cubic BAs (F-43m), P on the B site (P_B), charge +2
functional: r2SCAN meta-GGA
P displacement from the ideal lattice site: 0.01 angstrom